Computed values

When SnSi3O8 (space group C2/m) (+1% biaxial strain in the (100) plane) is calculated with r2SCAN, the electron effective mass is 0.38 m_e.
When Mn2TiSnO6 (space group R3) is calculated with PBE, the electron effective mass is 1.26 m_e.
When CdSiCS (space group P3m1) (uniaxial strain ∥ [0001]: -0.5%) is calculated with PBE, the electron effective mass is 0.31 m_e.
We ran PBE on CuGaSSe (space group Cc) and found that its electron effective mass is 0.09 m_e.
We ran PBEsol on InGaN2 (space group P3m1) (-1% uniaxial strain along [0001]) (remark: doubtful: the gap is so narrow that the bands may be inverted) and found that its electron effective mass is 0.05 m_e.
When MgCd2HgSe4 (space group Pmm2) (uniaxial strain ∥ [010]: +1.5%) is calculated with PBE, the electron effective mass is 0.06 m_e.
When Ga2AlP2As (space group P3m1) is calculated with MS2, the electron effective mass is 0.37 m_e.
When ZrPtS4 (space group P2/m) is calculated with PBEsol, the electron effective mass is 0.41 m_e.